the reaction cyclo[CCHCHCHCH]* → CHCHCHCHC* on Si-terminated hexagonal MoSi2(10-11) was studied in rev-vdW-DF2 (remark: not checked against measurements), where its ΔE of reaction with adsorbates at infinite separation equals -0.22 eV.

1T-ZrS₂ monolayer, free-standing, with one top-side S point vacancy and one Zr atom was studied in HSE06+rVV10 on r2SCAN+rVV10 geometries (remark: not checked against measurements; a trap on the path costs more to leave), where its permeation barrier through the sheet from the upper side, relative to the adsorption site where the atom lands equals 1.34 eV and its permeation barrier through the sheet from the lower side, relative to the adsorption site where the atom lands equals 2.18 eV.

the gas-phase dissociation As(iPr)3 → As(iPr)2 + iPr was studied in r2SCAN-D4//ωB97X-D3(BJ) (remark: not checked against measurements), where its BDE at 0 K equals 2.14 eV.

the dissociation of adsorbed CH₃CH₂OH into adsorbed CH₃CHOH and H on Ir(111) at an EtCp precoverage of 1.9 nm⁻² (supercell area of 1.61 nm²) was studied in RPBE//rev-vdW-DF2, where its activation barrier relative to the adsorbed reactant equals 0.82 eV and its reverse activation energy relative to the separately adsorbed products equals 0.92 eV.

An N dangling bond (backed by two Si) with Se in place of the N (charge +1; spin moment 1 μB; 5.5 Å into the amorphous Si3N4 from the interface; nearest its centre are Se at 0.0 Å, Si at 2.3 Å and Si at 2.3 Å) in a stack of SiO₂-on-Si₃N₄ structure was studied in PBEsol on HSE06 geometries (remark: atoms' shifts narrowly missed their lab check; one small model of the interface), where its initial-state Si 2p binding energy shift due to the defect, for a single atom 3.1 Å from the defect centre equals 0.49 eV, its initial-state contribution to the defect-induced N 1s binding-energy shift ΔEB of an individual atom 3.2 Å from the defect center (algebraically lower of 2 distinct shifts at that distance) equals 0.78 eV, its initial-state ΔBE(N 1s) due to the defect (single atom, higher ΔBE of 2 site types 3.2 Å from defect center) equals 1.00 eV, its initial-state Si 2p binding energy shift due to the defect, for a single atom 3.4 Å from the defect centre equals 0.61 eV, its initial-state N 1s binding energy shift due to the defect, for a single atom 3.5 Å from the defect centre equals 0.59 eV and its initial-state contribution to the defect-induced Si 2p binding-energy shift ΔEB of an individual atom 3.5 Å from the defect center (algebraically lower of 2 distinct shifts at that distance) equals 0.50 eV.

Within HISS, a Si dangling bond (backed by three C) near the interface of Al2O3 on 4H-SiC(0001) (0.9 Å into the 4H-SiC from interface 1, the Si face, (0001), of 4H-SiC against Al2O3, total charge 0, reaction: Si-H → bare Si + H on a nearby anion) (remark: one path at one site in one model; the same calculation in HSE06 missed its lab check) is found to have an Ea,fwd of 2.62 eV, a reverse barrier of 0.19 eV and an energy difference between final and initial states, E_f − Ei of 2.42 eV.

Within DFT (r2SCAN), a Ga atom (bonded to 6 O; 3.70 Å from the defect) at an O vacancy with one H 2.0 Å away (charge -1; as H on metal; the missing O was bonded to 3 Ga; the metals nearest to the vacant site are Ga at 1.2 Å, Ga at 1.5 Å, Ga at 2.9 Å, Ga at 3.3 Å and Ga at 3.5 Å) in a-GaZnO (Ga:Zn = 5:1) (remark: such values missed their lab check; a learned potential made the glass; metals trap two of the electrons; includes a lasting rearrangement of the glass) is found to have a C_Q(⁷¹Ga) of -18.6 MHz and a η (EFG) of 0.07.

Within LAK on r2SCAN geometries, an O atom (bonded to 1 Ga and 2 Zn; 3.10 Å from the defect) at an O vacancy (charge +2; the missing O was bonded to 1 Ga and 2 Zn; nearest metals Zn at 1.9 Å, Ga at 2.4 Å, Zn at 2.4 Å, Ga at 2.7 Å and Zn at 2.8 Å) in a-GaZnO (Ga:Zn = 1:1) (remark: such values missed their lab check; a learned potential made the glass; the sign means little, as η is near 1) is found to have a ¹⁷O NMR quadrupolar coupling parameter C_Q of 3.07 MHz.

the reaction TiCpCl* → Ti(Cp)* + Cl* on Si/Ti-terminated Ti5Si3(0001) was studied in r2SCAN+rVV10//rev-vdW-DF2 (remark: the same calculation in rev-vdW-DF2 missed its lab check; run without spin, with rev-vdW-DF2's change with spin added; the program warned about an electronic state), where its activation barrier relative to the adsorbed reactant equals 0.50 eV.

Within binary-encounter-Bethe (BEB) theory on G0W0 levels//ωB97X-D3(BJ), gaseous AlF(NH2)2 (name: diamidofluoroaluminium) (remark: not checked against measurements) is found to have an ionization rate constant Kiz for Maxwellian electrons at Te = 2 eV of 1.9e-16 m³/s, an ionization rate constant Kiz for Maxwellian electrons at Te = 3 eV of 1.6e-15 m³/s, an ionization rate constant Kiz for Maxwellian electrons at Te = 5 eV of 1.1e-14 m³/s and an ionization rate constant Kiz for Maxwellian electrons at Te = 10 eV of 5.8e-14 m³/s.

the surface reaction CH₃CH(CH₃)NCHCH₃_ads → CH₃CH(CH₃)NCCH₃_ads + H_ads on CoSi₂(110), Co/Si termination was studied in optB88-vdW//rev-vdW-DF2 (remark: not checked against measurements), where its ΔE of reaction with adsorbates at infinite separation equals -0.01 eV.

Within ωB97M-V/SMD//B3LYP-D4, the aqueous cleavage of the Si-C bond of Si(OH)3-CH3 (a cluster model of a low-k organosilicate) by water (no further explicit waters, etchant at 1 mol/L, direct path with no adduct) (remark: this method missed its lab check) is found to have a gas-phase electronic contribution to the activation free energy at 25 °C of 158.5 kJ mol⁻¹, a continuum solvation component of the Gibbs free energy barrier at 25 °C of 21.6 kJ mol⁻¹, a ΔZPE‡ at 25 °C of 2.1 kJ mol⁻¹, a thermal enthalpy correction to ΔG‡ (excluding ZPE) at 25 °C of -5.4 kJ mol⁻¹ and an entropic contribution (−TΔS‡) to the Gibbs free energy of activation at 25 °C of 33.6 kJ mol⁻¹.

An In atom (with a share of the trapped electrons; neighbours O at 2.08, 2.09 and 2.12 Å; nearest metal In at 2.77 Å; 3.54 Å from the defect) at interstitial H (charge -1; as a hydroxyl; nearest metals Zn at 2.5 Å, Zn at 2.5 Å, In at 2.7 Å, Zn at 2.7 Å and Zn at 2.8 Å) in amorphous In-Ga-Zn oxide (In:Ga:Zn = 1:1:4) was studied in r2SCAN ΔSCF (remark: not checked against measurements; a learned potential made the glass; metals trap two of the electrons, and in HSE06 such forms are almost never as stable as charge +1; includes a lasting rearrangement of the glass; without the cell's charged background, about 0.2 eV higher per unit of positive charge), where its In 3d chemical shift in binding energy, referenced to the average of all In sites in the defect-free film equals -0.21 eV.

Substitutional C on the N site (C_N) in wurtzite InN (electrically neutral, paramagnetic with 1 unpaired e⁻) was studied in DFT (r2SCAN) (remark: rough, as its electronic state depends on the k-points), where its dNN(C–In) equals 2.18 Å, its distance between C and its 2nd closest neighboring In atom equals 2.18 Å, its 3rd shortest C–In interatomic distance equals 2.19 Å and its 4th shortest C–In interatomic distance equals 2.22 Å.

Within harmonic transition-state theory on optB88-vdW//rev-vdW-DF2, the reaction Al(MeCp)* → Al* + (MeCp)* on Al-terminated D023-ZrAl3(110) (remark: the same calculation in rev-vdW-DF2 missed its lab check on barriers; DFT didn't follow the whole path) is found to have a 200 °C forward rate constant, log10(k/s⁻¹) of 6.3, a 300 °C forward rate constant, log10(k/s⁻¹) of 7.4, a 400 °C forward rate constant, log10(k/s⁻¹) of 8.1, a log₁₀(k_−1/s⁻¹), reverse step, per site with θ = 1 for each reacting adsorbate, T = 300 °C of 6.4 and a log10 of the fraction of gas-phase collisions with the surface that lead to reaction at 300 °C of 0.0.

The Cd-Sc pair (Cd_Ga–Sc_Ga) in alpha-GaN (charge -1, atom: Cd with 4 N at 2.18 Å, part of the defect) was studied in r2SCAN ΔSCF (remark: such values missed their lab check, which had only other elements), where its Cd 3d BE shift referenced to the cadmium-on-gallium defect with charge -1 equals 0.06 eV, its initial-state Cd 3d binding-energy shift with respect to the Cd_Ga defect with charge -1 equals 0.09 eV and its core-hole screening contribution to the Cd 3d binding-energy shift with respect to substitutional Cd_Ga with charge -1 equals -0.03 eV.

Zr substituting for one Mo atom at a depth of 2.5 Å in Mo(111) was studied in RPBE on rescaled rev-vdW-DF2 geometries (remark: the same calculation in rev-vdW-DF2 missed its lab check on pure metals), where its E_sub (Zr replacing Mo, solid Zr and Mo as references) equals 0.26 eV and its solute segregation energy (zero at the corresponding site 5.2 Å deep, negative where this site is more stable) equals 0.13 eV.

diamond(100)-(2×1), with one H on each dimer atom, after replacing 1.0 H per nm² by F (1.01 nm² cell) was studied in r2SCAN+rVV10 (remark: this method missed its lab check on level shifts), where its surface-modification-induced change in vacuum level relative to the electrostatic potential at the slab center equals 0.30 eV.

Adsorbed F* on the (110) facet of W (space group Im3̄m) (on unreconstructed stepped (5 4 1̄) with 11.6 Å terraces and step edges parallel to [11̄1], one F every 8.2 Å along the step direction) was studied in DFT (PBEsol) (remark: the same calculation in r2SCAN+rVV10 missed its lab check), where its step-edge binding energy Eb (most favourable terrace site to most favourable step site, positive for attraction to the step) equals 0.88 eV, its change in step energy per unit length on moving F from the terrace to the step equals -107 meV/Å, its log10 of the step-to-terrace site occupancy ratio (most stable site of each, dilute Boltzmann estimate at 25 °C) equals 14.9, its log10 of the step-to-terrace site occupancy ratio (most stable site of each, dilute Boltzmann estimate at 200 °C) equals 9.4 and its log10 of the step-to-terrace site occupancy ratio (most stable site of each, dilute Boltzmann estimate at 400 °C) equals 6.6.

Within RPBE, a single Cr adatom on uncoated TiC(100) (remark: the same calculation in r2SCAN+rVV10 missed its lab check on barriers) is found to have a lowest-barrier direction's hop activation energy of 0.157 eV.

W impurity in TiSi₂ (space group Cmcm) (element-rich limits at μi = μi(pure element) or where a vacancy formation energy reaches zero, other compounds neglected) was studied in PBEsol on r2SCAN geometries (remark: the same calculation in r2SCAN missed its lab check; this route is in doubt), where its activation energy for Ti-vacancy-mediated diffusion at equilibrium under Ti-rich conditions, referenced to the most stable site equals 9.15 eV and its Q (V_Ti mechanism, equilibrium, Si-rich, from the most stable site) equals 6.29 eV.

Al at the coincidence interface of Mo(110) with two sheets of graphene (one solute atom per 1.12 nm², matched at 16:22 surface cells, rotated by 6.2°, graphene strained by -0.1% and -2.6%) was studied in r2SCAN+rVV10 (remark: the same calculation in r2SCAN missed its lab check; an idealized interface, with no sites tried inside the graphene), where its solute-induced change in the work of separation per solute atom in the Rice-Wang model, solute on the Mo side after fracture (negative = embrittling) equals -0.27 eV and its solute-induced change in work of separation, with the solute on the Mo side after fracture equals -0.04 J/m^2.

A surface O atom (bonded to 3 Al, and to Si of the adsorbate; 2.8 Å below the adsorbate-free surface's top heavy atom; one of 2 alike) beside the adsorbed product of the step O-H* + SiH2(NEt2)2 → O-SiH2(NEt2)* + HNEt2 on chlorinated (0001) surface of α-Al₂O₃ carrying 5.1 terminal (singly bonded) Cl and 5.1 bridging OH per nm² (surface concentration Γ = 0.73 nm⁻²) was studied in PBEsol ΔSCF on r2SCAN+rVV10 geometries (remark: its lab check passed, but had no case like this; the product may have lower forms), where its O 1s binding energy (referenced to the vacuum level of the adsorbate-free surface, calibrated to one measured line) equals 538.40 eV and its O 1s chemical shift referenced to the substrate's own O 1s line equals 0.35 eV.

Within r2SCAN on HSE06 geometries, the C-La pair (C_O–La_Hf) in HfZrO₄ (space group Pc) (polar orthorhombic phase, Hf and Zr in alternate (001) planes, charge 0, spin 1/2, on the O site with 2 Hf and 2 Zr at a mean 2.19 Å, about C1 symmetry, nucleus: Zr with 6 O at 2.05 to 2.18 Å and 1 C at 2.59 Å, 2.59 Å from the atom with the most spin) (remark: this charge is never the stable one; the isotropic part is numerically unsure by about 3 MHz; the isotropic part lacks core polarization; in a test radical the isotropic part was over 25% off the all-electron value) is found to have a ⁹¹Zr Fermi contact term A_iso of -31.5 MHz.